Simulation summary

r2SCAN with HSE06 band edges predicts that a Ta-for-Al substitution (Ta_Al) in ordered Ga₀.₈₇₅Al₀.₁₂₅As (space group F-43m) (an ordered alloy, with the pure elements as reservoirs) (remark: not checked against measurements) has a formation energy ΔE_f with the Fermi level at the center of the bandgap of 2.61 eV and a q minimizing the formation energy E_f(q) at E_F = E_g/2 above the VBM of 0.00 e. rev-vdW-DF2 with HSE06 band edges gives a Li-for-Zn substitution (Li_Zn) in inverse spinel Zn₂SnO₄ (space group P4₁22) (on the 4a site with 6 O neighbours at a mean 2.12 Å, with the pure elements as reservoirs) (remark: not checked against measurements) a formation energy ΔE_f with the Fermi level at the center of the bandgap of 0.08 eV and a q minimizing the formation energy E_f(q) at E_F = E_g/2 above the VBM of -1 e. rev-vdW-DF2 with HSE06 band edges gives a Pb-for-Si substitution (Pb_Si) in zircon-type ZrSiO₄ (with the pure elements as reservoirs) (remark: not converged with the cell's size; not checked against measurements) a formation energy ΔE_f with the Fermi level at the center of the bandgap of 9.29 eV and a q minimizing the formation energy E_f(q) at E_F = E_g/2 above the VBM of 0.00 e. rev-vdW-DF2 with HSE06 band edges gives a Si-for-Cd substitution (Si_Cd) in ordered Mg₀.₇₅Cd₀.₂₅Te (space group P-43m) (an ordered alloy, with the pure elements as reservoirs) (remark: not checked against measurements) a formation energy ΔE_f with the Fermi level at the center of the bandgap of 2.19 eV and a q minimizing the formation energy E_f(q) at E_F = E_g/2 above the VBM of 0.00 e. HSE06 gives H in an interstitial position (Hᵢ) in ordered GeSe₀.₇₅S₀.₂₅ (space group P-1) (an ordered alloy, with the pure elements as reservoirs) (remark: a lower state may be missing; not checked against measurements) a formation energy ΔE_f with the Fermi level at the center of the bandgap of 0.63 eV, a q minimizing the formation energy E_f(q) at E_F = E_g/2 above the VBM of 1 e, a formation energy at the VBM for charge state +1 of -0.10 eV and a formation energy at the VBM for charge state -1 of 1.78 eV. HSE06 gives Pt in an interstitial position (Ptᵢ) in 2H-MoSe₂ (space group P6₃/mmc) (with the pure elements as reservoirs) (remark: a lower state may be missing; a hybrid suits this metal reservoir poorly; not checked against measurements) a formation energy ΔE_f with the Fermi level at the center of the bandgap of 1.72 eV, a q minimizing the formation energy E_f(q) at E_F = E_g/2 above the VBM of 0.00 e and a formation energy at the VBM for charge state 0 of 1.72 eV. HSE06 predicts that Li in an interstitial position (Liᵢ) in ordered AlSb₀.₁₂₅As₀.₈₇₅ (space group F-43m) (an ordered alloy, with the pure elements as reservoirs) (remark: a lower state may be missing; not checked against measurements) has a formation energy ΔE_f with the Fermi level at the center of the bandgap of -0.52 eV, a q minimizing the formation energy E_f(q) at E_F = E_g/2 above the VBM of 1 e and a formation energy at the VBM for charge state +1 of -1.35 eV. r2SCAN with HSE06 band edges gives Mo in an interstitial position (Moᵢ) in ordered ZnSe₀.₂₅S₀.₇₅ (space group P-43m) (an ordered alloy, with the pure elements as reservoirs) (remark: a lower state may be missing; not checked against measurements) a formation energy ΔE_f with the Fermi level at the center of the bandgap of 4.05 eV and a q minimizing the formation energy E_f(q) at E_F = E_g/2 above the VBM of 2 e. HSE06 predicts that a Sr-for-In substitution (Sr_In) in ordered In₀.₂₅Al₀.₇₅P (space group P-43m) (an ordered alloy, with the pure elements as reservoirs) (remark: not checked against measurements) has a formation energy ΔE_f with the Fermi level at the center of the bandgap of 0.93 eV, a q minimizing the formation energy E_f(q) at E_F = E_g/2 above the VBM of -1 e, a formation energy at the VBM for charge state +3 of 0.93 eV, a formation energy at the VBM for charge state +2 of 0.93 eV, a formation energy at the VBM for charge state 0 of 1.50 eV and a formation energy at the VBM for charge state -1 of 2.13 eV. rev-vdW-DF2 with HSE06 band edges predicts that a Gd-for-Ga substitution (Gd_Ga) in GaSb (with the pure elements as reservoirs) (remark: an unsure finite-size correction; the guest's 4f shell is frozen; not checked against measurements) has a formation energy ΔE_f with the Fermi level at the center of the bandgap of -0.09 eV and a q minimizing the formation energy E_f(q) at E_F = E_g/2 above the VBM of 0.00 e. HSE06 gives a Gd-for-Ba substitution (Gd_Ba) in tetragonal BaTiO₃ (space group P4mm) (with the pure elements as reservoirs) (remark: the perfect host is probably unstable at 0 K; the guest's 4f shell is frozen; not checked against measurements) a formation energy ΔE_f with the Fermi level at the center of the bandgap of -2.11 eV, a q minimizing the formation energy E_f(q) at E_F = E_g/2 above the VBM of 1 e, a formation energy at the VBM for charge state +1 of -3.78 eV and a formation energy at the VBM for charge state 0 of -0.44 eV. r2SCAN with HSE06 band edges gives a Pd-for-Al substitution (Pd_Al) in YAl₃N₄ (space group Cm) (an ordered alloy, on the 2a site with 4 N neighbours at a mean 1.95 Å, in the growth that favours it most, with chemical potentials relative to the elements of -0.22 eV for Pd and -2.23 eV for Al) (remark: the host itself is unstable; the chemical potentials are unsure; not checked against measurements) a formation energy ΔE_f with the Fermi level at the center of the bandgap of 3.91 eV. r2SCAN with HSE06 band edges predicts that interstitial Pt in zinc-blende ZnS (space group F-43m) (with the pure elements as reservoirs) (remark: a lower state may be missing; not checked against measurements) has a formation energy ΔE_f with the Fermi level at the center of the bandgap of 2.47 eV and a q minimizing the formation energy E_f(q) at E_F = E_g/2 above the VBM of 0.00 e. HSE06 predicts that a Gd-for-Te substitution (Gd_Te) in paratellurite (TeO₂) (with the pure elements as reservoirs) (remark: the guest's 4f shell is frozen; not checked against measurements) has a formation energy ΔE_f with the Fermi level at the center of the bandgap of -6.86 eV, a q minimizing the formation energy E_f(q) at E_F = E_g/2 above the VBM of -1 e, a formation energy at the VBM for charge state +3 of -7.77 eV, a formation energy at the VBM for charge state +2 of -7.55 eV, a formation energy at the VBM for charge state +1 of -6.68 eV and a formation energy at the VBM for charge state -1 of -4.76 eV. r2SCAN+rVV10 with HSE06 band edges gives Be on Mg's site in MgZnSe2 (space group P-4m2) (an ordered alloy, with the pure elements as reservoirs) (remark: not checked against measurements) a formation energy ΔE_f with the Fermi level at the center of the bandgap of 1.24 eV and a q minimizing the formation energy E_f(q) at E_F = E_g/2 above the VBM of 0.00 e. r2SCAN with HSE06 band edges predicts that N in an interstitial position (Nᵢ) in ordered Ga₀.₇₅Al₀.₂₅P (space group P-43m) (an ordered alloy, with the pure elements as reservoirs) (remark: a lower state may be missing; not checked against measurements) has a formation energy ΔE_f with the Fermi level at the center of the bandgap of 2.07 eV and a q minimizing the formation energy E_f(q) at E_F = E_g/2 above the VBM of 0.00 e. rev-vdW-DF2 with HSE06 band edges predicts that a Sr-for-Li substitution (Sr_Li) in ferroelectric LiTaO₃ (with the pure elements as reservoirs) (remark: not checked against measurements) has a formation energy ΔE_f with the Fermi level at the center of the bandgap of -1.24 eV and a q minimizing the formation energy E_f(q) at E_F = E_g/2 above the VBM of 1 e. HSE06 gives interstitial Mo in Ge4SeS3 (space group P-1) (an ordered alloy, with the pure elements as reservoirs) (remark: a lower state may be missing; a hybrid suits this metal reservoir poorly; not checked against measurements) a formation energy ΔE_f with the Fermi level at the center of the bandgap of 2.21 eV, a q minimizing the formation energy E_f(q) at E_F = E_g/2 above the VBM of 2 e, a formation energy at the VBM for charge state +4 of 0.14 eV, a formation energy at the VBM for charge state +3 of 0.26 eV, a formation energy at the VBM for charge state +2 of 0.57 eV and a formation energy at the VBM for charge state 0 of 2.31 eV. rev-vdW-DF2 with HSE06 band edges gives Ar in an interstitial position (Arᵢ) in ordered Mg₀.₁₂₅Zn₀.₈₇₅Se (space group F-43m) (an ordered alloy, with the pure elements as reservoirs) (remark: a lower state may be missing; not checked against measurements) a formation energy ΔE_f with the Fermi level at the center of the bandgap of 3.43 eV and a q minimizing the formation energy E_f(q) at E_F = E_g/2 above the VBM of 0.00 e. rev-vdW-DF2 with HSE06 band edges predicts that a Sn-for-C substitution (Sn_C) in Si₂CN₄ (space group Aea2) (with the pure elements as reservoirs) (remark: not converged with the cell's size; not checked against measurements) has a formation energy ΔE_f with the Fermi level at the center of the bandgap of 3.89 eV and a q minimizing the formation energy E_f(q) at E_F = E_g/2 above the VBM of -1 e. r2SCAN with HSE06 band edges gives Ta in an interstitial position (Taᵢ) in ordered In₀.₅Al₀.₅P (space group P-4m2) (with the pure elements as reservoirs) (remark: a lower state may be missing; not checked against measurements) a formation energy ΔE_f with the Fermi level at the center of the bandgap of 3.85 eV and a q minimizing the formation energy E_f(q) at E_F = E_g/2 above the VBM of 1 e. r2SCAN with HSE06 band edges predicts that an I-for-P substitution (I_P) in B3 AlP (with the pure elements as reservoirs) (remark: not converged with the cell's size; not checked against measurements) has a formation energy ΔE_f with the Fermi level at the center of the bandgap of 1.90 eV and a q minimizing the formation energy E_f(q) at E_F = E_g/2 above the VBM of 2 e. rev-vdW-DF2 with HSE06 band edges predicts that a Mn-for-In substitution (Mn_In) in ordered In₀.₁₂₅Al₀.₈₇₅N (space group Cm) (an ordered alloy, with the pure elements as reservoirs) (remark: not checked against measurements) has a formation energy ΔE_f with the Fermi level at the center of the bandgap of -0.25 eV and a q minimizing the formation energy E_f(q) at E_F = E_g/2 above the VBM of 0.00 e. HSE06 predicts that a Be-for-Ga substitution (Be_Ga) in alpha-Ga₂O₃ (with the pure elements as reservoirs) (remark: not checked against measurements) has a formation energy ΔE_f with the Fermi level at the center of the bandgap of 0.45 eV, a q minimizing the formation energy E_f(q) at E_F = E_g/2 above the VBM of -1 e, a formation energy at the VBM for charge state +3 of -1.33 eV, a formation energy at the VBM for charge state +1 of 0.25 eV and a formation energy at the VBM for charge state -1 of 2.77 eV. r2SCAN with HSE06 band edges predicts that Pt in an interstitial position (Ptᵢ) in hexagonal GeO₂ (with the pure elements as reservoirs) (remark: a lower state may be missing; an unsure finite-size correction; not checked against measurements) has a formation energy ΔE_f with the Fermi level at the center of the bandgap of 3.18 eV and a q minimizing the formation energy E_f(q) at E_F = E_g/2 above the VBM of 2 e. rev-vdW-DF2 with HSE06 band edges predicts that Ar in an interstitial position (Arᵢ) in cubic Sc₂O₃ (space group Ia-3) (with the pure elements as reservoirs) (remark: a lower state may be missing; not checked against measurements) has a formation energy ΔE_f with the Fermi level at the center of the bandgap of 5.29 eV and a q minimizing the formation energy E_f(q) at E_F = E_g/2 above the VBM of 0.00 e. HSE06 predicts that a Nb-for-Be substitution (Nb_Be) in alpha-BeO (with the pure elements as reservoirs) (remark: a hybrid suits this metal reservoir poorly; not checked against measurements) has a formation energy ΔE_f with the Fermi level at the center of the bandgap of 6.85 eV, a q minimizing the formation energy E_f(q) at E_F = E_g/2 above the VBM of 1 e, a formation energy at the VBM for charge state +3 of -4.06 eV, a formation energy at the VBM for charge state +2 of -1.59 eV, a formation energy at the VBM for charge state +1 of 2.07 eV and a formation energy at the VBM for charge state 0 of 8.42 eV. r2SCAN+rVV10 with HSE06 band edges gives Mo in an interstitial position (Moᵢ) in orthorhombic Sb₂S₃ (with the pure elements as reservoirs) (remark: a lower state may be missing; not checked against measurements) a formation energy ΔE_f with the Fermi level at the center of the bandgap of 0.58 eV and a q minimizing the formation energy E_f(q) at E_F = E_g/2 above the VBM of 3 e. rev-vdW-DF2 with HSE06 band edges gives a Rh-for-Ga substitution (Rh_Ga) in ordered Ga₀.₂₅Al₀.₇₅P (space group P-43m) (an ordered alloy, with the pure elements as reservoirs) (remark: not checked against measurements) a formation energy ΔE_f with the Fermi level at the center of the bandgap of 2.12 eV and a q minimizing the formation energy E_f(q) at E_F = E_g/2 above the VBM of 0.00 e. HSE06 gives Ar in an interstitial position (Arᵢ) in luzonite Ga₀.₇₅Al₀.₂₅As (space group P-43m) (an ordered alloy, with the pure elements as reservoirs) (remark: a lower state may be missing; not checked against measurements) a formation energy ΔE_f with the Fermi level at the center of the bandgap of 4.81 eV, a q minimizing the formation energy E_f(q) at E_F = E_g/2 above the VBM of 0.00 e and a formation energy at the VBM for charge state 0 of 4.81 eV. r2SCAN with HSE06 band edges predicts that interstitial Mn in GaAl7N8 (space group Cm) (an ordered alloy, with the pure elements as reservoirs) (remark: a lower state may be missing; not checked against measurements) has a formation energy ΔE_f with the Fermi level at the center of the bandgap of 5.84 eV and a q minimizing the formation energy E_f(q) at E_F = E_g/2 above the VBM of 1 e. r2SCAN+rVV10 with HSE06 band edges gives Mo in an interstitial position (Moᵢ) in Bi₃SbTe₆ (space group R-3m) (an ordered alloy, with the pure elements as reservoirs) (remark: a lower state may be missing; not checked against measurements) a formation energy ΔE_f with the Fermi level at the center of the bandgap of 1.72 eV and a q minimizing the formation energy E_f(q) at E_F = E_g/2 above the VBM of 3 e.